Formula & Space group & Theory & ΔH$_f$ [eV/atom] \\
\hline
intermetallic MnFe$_3$ & Cmmm & PBEsol & 0.04 \\